- Hg₃S₃TeZn [R3m]: optPBE-vdW formation energy -0.27 eV per atom
- P₄SnTl₂Zn [I4̄2m]: r2SCAN meta-GGA formation energy -0.05 eV per atom
- B₂PbS₆Zr [R3̄]: r2SCAN meta-GGA electron effective mass 0.48 electron masses
- B₇N₅P₂ [I4̄m2], at 5 GPa: HSE06 hybrid DFT calculated smallest direct gap 2.010 eV
- Al₂Cu₃Zn [P4/mmm]: MACE-MPA-0 (machine-learned potential) lowest optical phonon at the zone centre (negative if imaginary) 99.44 cm⁻¹
- HgS₃Zn₂ [Imm2]: PET-OMAD-S+D3(BJ) (machine-learned potential) formation energy -0.65 eV per atom
- S₄Se₂Zr₃ [P3m1]: evGW0@r2SCAN calculated smallest direct gap 2.142 eV
- Ag (silver) [Fm3̄m]: HSE06 hybrid DFT density of states within about 0.2 eV of the Fermi level 0.233 states/eV per atom, mean Fermi velocity 16.22 10⁵ m/s
- F₆Na₈S [R3̄]: r2SCAN meta-GGA electron effective mass 0.50 electron masses
- Ti3S [R-3c]: DFT (PBEsol) volume 16.6 Å³ per atom
- AlGa₇S₈ [P3m1], +1% uniaxial strain along [11-20]: PBEsol+D3 energy relative to the unstrained cell 0.657 meV/atom, uniaxial stress, positive in tension 0.999 GPa
- InIrZnZr [F4̄3m]: PET-OMat-S (machine-learned potential) (remark: without LO-TO splitting) highest zone-center phonon 186 cm⁻¹
- CoPt₂Sn [P4/mmm]: HSE06 hybrid DFT (remark: not the ground state; doubtful: the run may have ended in a false, metastable or unconverged electronic or spin state) magnetic moment 0.46 μB per atom
- CuIr₂Ta [P4/mmm]: DFT (PBEsol) elastic constant C13 240.8 GPa, elastic constant C33 423.9 GPa, elastic constant C44 157.1 GPa, Drude plasma energy (mean over directions) 3.564 eV, Drude plasma energy (in the basal plane) 3.696 eV, Drude plasma energy (along c) 3.284 eV
- TiNbC [Cm]: r2SCAN+SOC formation energy -0.69 eV per atom
- HgSe₂Te₂Zn₃ [P3m1], +1.5% uniaxial strain along [11-20]: DFT (PBEsol) (remark: without LO-TO splitting) highest zone-center phonon 214 cm⁻¹